| compound | symmetry | functional | volume per atom [Å³/atom] |
|---|---|---|---|
| ZnSn2Se3 | Immm | DFT (PBEsol) | 24 |
| cubic Li3MgO | Pm-3m | HSEsol+SOC | 13 |